compound & space group & case & functional & result \\
\hline
wurtzite AlN & P63mc & As on N's site, neutral & r2SCAN meta-GGA & arsenic–aluminum distance for the 3 closest aluminum neighbors 2.22 Å; radial force constant k$_{r}$ between As and each of its 3 nearest Al neighbours 14.0 eV/Å²; d(As–Al) for the 4th nearest Al atom 2.26 Å; bond-stretching force constant k between As and its 4th closest Al atom 11.6 eV/Å² \\
AlAs & - & - & r2SCAN meta-GGA & arsenic–aluminum distance for the 4 closest aluminum neighbors 2.46 Å; radial force constant k$_{r}$ between As and each of its 4 nearest Al neighbours 5.8 eV/Å² \\
α-Al2O3 & R-3c & As on O's site, charge -1 & r2SCAN meta-GGA & arsenic–aluminum distance for the 2 closest aluminum neighbors 2.12 Å; radial force constant k$_{r}$ between As and each of its 2 nearest Al neighbours 20.9 eV/Å²; As–Al distance (3rd to 4th nearest Al atoms) 2.21 Å; As–Al bond-stretching force constant k (3rd–4th closest Al atoms) 14.9 eV/Å² \\